{"formula": "YBiSn2O7", "sg": "Imma", "case": "electron carriers", "xc": "HSE06 + SOC", "S (900 K, doping 1e+18 cm⁻³) [uV/K]": -616, "S (900 K, doping 1e+19 cm⁻³) [uV/K]": -419, "S (900 K, doping 1e+20 cm⁻³) [uV/K]": -234, "S (900 K, doping 1e+21 cm⁻³) [uV/K]": -91}
{"formula": "SrCaZnN2", "sg": "I4mm", "case": "electrons", "xc": "r2SCAN + SOC", "remark": "The undoped crystal's own electrons and holes change the coefficient by 10 μV/K or more up to 10¹⁸ per cm³ at 900 K, and the second set's often at heavier doping and lower temperature too. Those values hang on the gap, and on giving electrons and holes the same relaxation time. r2SCAN usually makes a gap too narrow. HSE06 gives these bands a gap of 1.68 eV", "S (900 K, doping 1e+18 cm⁻³) [uV/K]": -622, "S (900 K, doping 1e+19 cm⁻³) [uV/K]": -601, "S (900 K, doping 1e+20 cm⁻³) [uV/K]": -406, "S (900 K, doping 1e+21 cm⁻³) [uV/K]": -215}
{"formula": "ordered MgSe0.2S0.8", "sg": "I4/mmm", "case": "electron carriers", "xc": "r2SCAN + SOC", "S (900 K, doping 1e+18 cm⁻³) [uV/K]": -596, "S (900 K, doping 1e+19 cm⁻³) [uV/K]": -398, "S (900 K, doping 1e+20 cm⁻³) [uV/K]": -209, "S (900 K, doping 1e+21 cm⁻³) [uV/K]": -69}
{"formula": "Ge3Te2Se", "sg": "C2/m", "case": "electrons", "xc": "r2SCAN + SOC", "remark": "The undoped crystal's own electrons and holes change the coefficient by 10 μV/K or more up to 10¹⁸ per cm³ at 300 K, up to 10¹⁹ at 600 K and up to 10²⁰ at 900 K, and the second set's often at heavier doping and lower temperature too. Those values, of which some even have their sign reversed, hang on the gap, and on giving electrons and holes the same relaxation time. r2SCAN usually makes a gap too narrow. HSE06 gives these bands a gap of 0.31 eV", "S (900 K, doping 1e+18 cm⁻³) [uV/K]": 49, "S (900 K, doping 1e+19 cm⁻³) [uV/K]": -1, "S (900 K, doping 1e+20 cm⁻³) [uV/K]": -239, "S (900 K, doping 1e+21 cm⁻³) [uV/K]": -154}
{"formula": "InGa2F9", "sg": "P321", "case": "holes", "xc": "r2SCAN + SOC", "remark": "The holes are so heavy that they may hop rather than move in bands, which the calculation assumes", "S (900 K, doping 1e+18 cm⁻³) [uV/K]": 892, "S (900 K, doping 1e+19 cm⁻³) [uV/K]": 694, "S (900 K, doping 1e+20 cm⁻³) [uV/K]": 496, "S (900 K, doping 1e+21 cm⁻³) [uV/K]": 299}
{"formula": "Ba2MgBi2", "sg": "Cmc21", "case": "electron carriers", "xc": "HSE06 + SOC", "S (900 K, doping 1e+18 cm⁻³) [uV/K]": -204, "S (900 K, doping 1e+19 cm⁻³) [uV/K]": -298, "S (900 K, doping 1e+20 cm⁻³) [uV/K]": -154}
{"formula": "Sm2SCl4", "sg": "C2/c", "case": "holes", "xc": "HSE06", "S (900 K, doping 1e+18 cm⁻³) [uV/K]": 795, "S (900 K, doping 1e+19 cm⁻³) [uV/K]": 597, "S (900 K, doping 1e+20 cm⁻³) [uV/K]": 398, "S (900 K, doping 1e+21 cm⁻³) [uV/K]": 199}
{"formula": "Mg2V2O7 (magnesium pyrovanadate)", "sg": "C2/c", "case": "electron carriers", "xc": "r2SCAN + SOC", "S (900 K, doping 1e+18 cm⁻³) [uV/K]": -815, "S (900 K, doping 1e+19 cm⁻³) [uV/K]": -617, "S (900 K, doping 1e+20 cm⁻³) [uV/K]": -418, "S (900 K, doping 1e+21 cm⁻³) [uV/K]": -219}